First-principles data

homogeneous gas reaction in which SnH₃Cl and SiH₄ swap ligands to yield SnH₄ and SiH₃Cl; CCSD(T)//ωB97X-D3(BJ) (remark: not checked against measurements); ΔH of reaction at 298 K -1.0 kJ/mol
reaction HfCl₄(g) + Si₂Cl₆(g) → Hf(SiCl₃)Cl₃(g) + SiCl₄(g); PW6B95-D3(BJ)//ωB97X-D3(BJ) (remark: not checked against measurements; an atom bridges the metal and another atom in the product); ΔH of reaction at 298 K 98.3 kJ/mol
homogeneous gas reaction in which RhCl(CO)₂ and Ga(CH₃)₃ swap ligands to yield Rh(CH₃)(CO)₂ and Ga(CH₃)₂Cl; r2SCAN-D4//ωB97X-D3(BJ) (remark: not checked against measurements); ΔH of reaction at 298 K -11.7 kJ/mol
homogeneous gas reaction in which Rh(CH₃)F₅ and Al(CH₃)₃ swap ligands to yield Rh(CH₃)₂F₄ and Al(CH₃)₂F; ωB97M-V//ωB97X-D3(BJ) (remark: not checked against measurements; a species has a lower, rearranged form; a species is a high-lying quartet, not what would really form); ΔH of reaction at 298 K -392.5 kJ/mol; free enthalpy of reaction Δ_rG at 100 °C and 1 bar -387.0 kJ/mol; free enthalpy of reaction Δ_rG at 200 °C and 1 bar -385.7 kJ/mol; free enthalpy of reaction Δ_rG at 300 °C and 1 bar -384.5 kJ/mol; free enthalpy of reaction Δ_rG at 400 °C and 1 bar -383.2 kJ/mol
homogeneous gas reaction in which WCl₅ and Ga(CH₃)₃ swap ligands to yield W(CH₃)Cl₄ and Ga(CH₃)₂Cl; r2SCAN-D4//ωB97X-D3(BJ) (remark: not checked against measurements; strong spin-orbit coupling is left out); ΔH of reaction at 298 K -56.2 kJ/mol
the gas-phase protolysis TaBr2F3 + HF → TaBrF4 + HBr; r2SCAN-D4//ωB97X-D3(BJ) (remark: the same calculation in ωB97M-V missed its lab check on transition metals' reaction enthalpies); ΔH of reaction at 298 K -37.6 kJ/mol
the gas-phase ligand exchange SiF2(CH3)2 + Al(CH3)3 → SiF(CH3)3 + Al(CH3)2F; CCSD(T)//ωB97X-D3(BJ) (remark: not checked against measurements); ΔH of reaction at 298 K -41.9 kJ/mol
protonolysis reaction SiCl₂(OCH₃)₂(g) + CH₃OH(g) → SiCl(OCH₃)₃(g) + HCl(g); ωB97M-V//ωB97X-D3(BJ); ΔH of reaction at 298 K -23.2 kJ/mol; free enthalpy of reaction Δ_rG at 100 °C and 1 bar -16.2 kJ/mol; free enthalpy of reaction Δ_rG at 200 °C and 1 bar -13.8 kJ/mol; free enthalpy of reaction Δ_rG at 300 °C and 1 bar -11.5 kJ/mol; free enthalpy of reaction Δ_rG at 400 °C and 1 bar -9.2 kJ/mol
homogeneous gas reaction in which NiCl₂ oxidatively adds CH₃CH₂I to afford Ni(C₂H₅)Cl₂I; r2SCAN-D4//ωB97X-D3(BJ) (remark: the same calculation in ωB97M-V missed its lab check on transition metals' reaction enthalpies; spin-contaminated; a ground state's spin is unsure; a species has a lower, rearranged form); ΔH of reaction at 298 K 34.3 kJ/mol
the gas-phase protolysis Rh(hfac)(CO)2 + H2O2 → Rh(OOH)(CO)2 + Hhfac, Hhfac: hexafluoroacetylacetone (enol), hfac: hexafluoroacetylacetonate; PW6B95-D3(BJ)//ωB97X-D3(BJ) (remark: the same calculation in ωB97M-V missed its lab check on transition metals' reaction enthalpies); ΔH of reaction at 298 K 98.6 kJ/mol
gas-phase reaction Rh[MeC(NMe)2](CO)₂ + O → Rh(CH₃NC(CH₂)NCH₃)(CO)₂ + OH, Me-amd: N,N'-dimethylacetamidinate; r2SCAN-D4//ωB97X-D3(BJ) (remark: the same calculation in ωB97M-V missed its lab check on transition metals' reaction enthalpies); ΔH of reaction at 298 K -57.2 kJ/mol
protonolysis reaction MoH₂Cl₃(g) + H₂(g) → MoH₃Cl₂(g) + HCl(g); r2SCAN-D4//ωB97X-D3(BJ) (remark: the same calculation in ωB97M-V missed its lab check on transition metals' reaction enthalpies); ΔH of reaction at 298 K 98.3 kJ/mol